## AcS2 (space group No. 14)
HSE06 results
calculated bandgap: 1.8 eV